DFT results

## CaAuSb (space group P63mc)
GGA-PBEsol results
formation energy: -0.84 eV atom⁻¹

## HgMg4SeTe4 (space group I-4)
r²SCAN results
formation energy: -0.96 eV atom⁻¹

## AsBa (space group P-6m2)
SG4 results
formation energy: -0.99 eV atom⁻¹

## V3Ag (space group Cmmm)
GGA-PBEsol results
formation energy: 0.13 eV atom⁻¹